{"formula": "O5 Ta1 V1", "sg": "Cmcm, #63", "xc": "DFT-r2SCAN", "G [GPa]": 40, "Young's modulus E [GPa]": 106}